Compound & Space group & Theory & Remark & Computed direct band gap [eV] \\
\hline
Sr$_{2}$PdAuN & P4/mmm, No. 123 & HSE06 & doubtful & 0.535 \\
La2AlGaO6 & R-3 & HSE06 & - & 5.952 \\